Simulation summary

## arsenic dangling bond with three Ga neighbours plus an added F atom, near the interface of a HfO2 on GaAs(110) stack, 0.9 Å inside GaAs from interface 1, the top GaAs (110) surface capped by HfO2
DFT-r2SCAN results
remark: one site in one model; the site was built around H, so may be tight; a lower structure may be missing; the passivant doesn't stay bonded at the defect; the defect moves or rebonds away from this site; not checked against measurements
binding energy of F referenced to interstitial F (6.7 Å into GaAs), Fermi energy at the VBM of GaAs, positive = bound: 2.00 eV
energy gained by moving F from an interstitial site 6.7 Å into GaAs to the bound site, EF at the gap centre of GaAs: 2.00 eV
F trapping energy relative to the F interstitial 6.7 Å into GaAs (positive = bound), EF = EC of GaAs: 2.00 eV